- hexagonal BN, nearest-neighbor C_N–H_i pair, at the measured lattice, charge -1, spin 1/2, about C3v symmetry, nucleus: B with 2 N at 1.45 Å and 1 C at 1.51 Å, 2.16 Å from the atom with the most spin, mean of 3 alike: r2SCAN on HSE06 geometries (remark: this charge is never the stable one) quadrupole coupling eQVzz/h of ¹¹B 4.00 MHz, net spin on the atom (in its Voronoi cell) 0.069 electrons